First-principles data

crystal, symmetry, case, functional, strain normal to the (0001) plane [%]
Pb3CdS4, R-3m, +1% biaxial strain in the (0001) plane, GGA-PBE, -1.002
Sn₂Si₃C₂Ge₃, R3m, -2.4% biaxial strain parallel to (0001), GGA-PBEsol, 1.806
Ge₇Si, P3m1, +1% biaxial strain parallel to (0001), GGA-PBE, -0.329
Zr₄Al₃, P6/mmm, -2.4% biaxial strain parallel to (0001), r²SCAN, 1.508
Al₄GaN₅, R3m, -1.6% biaxial strain parallel to (0001), GGA-PBEsol, 0.630
D019 Fe₃Sn, P6₃/mmc, +1% biaxial strain parallel to (0001), GGA-PBE, -0.709
CdHg₄S₅, R3m, -0.8% biaxial strain parallel to (0001), GGA-PBEsol, 0.762
LaY3O6, R3, -0.5% biaxial strain in the (0001) plane, GGA-PBEsol, 0.578